Calculated properties

hexagonal GaSc5N6 (P-6m2) was studied in PET-OMat-S (machine-learned potential), where its volume equals 13.3 A^3/atom.
Within GGA-PBE, a 2D sheet of Ti2S3Se is found to have a CBM depth below vacuum of 5.83 eV.
Within r²SCAN, trigonal Au2CuSn (P3m1) (at p = 8 GPa) is found to have a D(E) averaged from about 0.4 eV below to about 0.4 eV above E_F of 0.341 states/eV per atom.
hexagonal lead telluride (PbTe) (P63/mmc) (-1.5% (0001) biaxial strain) was studied in GGA-PBE, where its cell length a equals 4.501 Å, its c-axis lattice parameter equals 8.069 Å, its D_calc equals 7.853 g/cc, its avg. NN distance r_NN equals 3.290 Å, its shortest Pb nearest-neighbour distance equals 3.290 Å and its largest Pb–ligand distance in the first coordination shell equals 3.290 Å. Measurements on unstrained PbTe (altaite, Fm-3m) find a density of 8.16 g/cm³ (293 K).
Within rVV10, CuZn (Pm-3m) (on the lattice of AuZn) is found to have a D(E) averaged from about 0.2 eV below to about 0.2 eV above E_F of 0.296 states/eV per atom and an average electron speed at the Fermi level of 12.44 10⁵ m/s.
tetragonal Na4MgTe2Cl2 (I4/mmm) (-1.5% [110] uniaxial strain) was studied in GGA-PBE, where its theoretical VBM–CBM gap equals 0.66 eV.
Within r²SCAN+rVV10, D022 niobium trialuminide is found to have an E_f of -0.48 eV per atom.
CsAgO (I4/mmm) (started as I4/m) was studied in HSE06@PBE, where its theoretical E_g^dir equals 2.954 eV.
Within GGA-PBE, orthorhombic Ga2B3N4P (Imm2) is found to have a D_calc of 4.640 g/cc, an avg. NN distance r_NN of 1.779 Å, a cell length a of 2.933 Å, a lattice constant b of 2.941 Å, a c-axis lattice parameter of 21.48 Å and a Ga-site bond length averaged over the 4 nearest neighbours of 1.922 Å.
rhombohedral CoNiC2O6 (R-3) was studied in PET-OMat-S (machine-learned potential) (remark: without LO-TO splitting), where its highest phonon wavenumber at q = 0 (without LO–TO splitting) equals 1392 1/cm.
Within AM05+SOC, L10 iron palladium (P4/mmm) is found to have a magnetic moment per atom of 1.66 μ_B/atom. Experimentally, FePd (disordered fcc, Fm-3m) has a saturation moment per atom of 1.5 μB (298 K, atomically disordered).
Within GGA-PBE, monoclinic NaNiSe2 (C2/c) is found to have a D(E) averaged from about 0.2 eV below to about 0.2 eV above E_F of 0.769 states/eV per atom.